According to r²SCAN, titanium(III) nitride (Fm-3m) (constant hydrostatic P = 4 GPa, tension ∥ [111], other σ_ij relaxed, σ and ε referenced to the state under P alone) (remark: past the first instability in r2SCAN) has a strain enthalpy (at 17.5% tensile strain) of 367.4 meV/atom, a strain enthalpy (at 20% tensile strain) of 470.7 meV/atom, a strain enthalpy (at 22.5% tensile strain) of 583.8 meV/atom, a strain enthalpy (at 25% tensile strain) of 705.9 meV/atom, a strain enthalpy (at 27.5% tensile strain) of 836.0 meV/atom and a strain enthalpy (at 30% tensile strain) of 973.3 meV/atom.

According to r²SCAN, elemental ruthenium (P6₃/mmc) (constant hydrostatic P = 4 GPa, tension ∥ [2-1-10], other σ_ij relaxed, σ and ε referenced to the state under P alone) has a strain enthalpy (at 13.8% tensile strain) of 250.2 meV/atom and a strain enthalpy (at 15% tensile strain) of 280.0 meV/atom.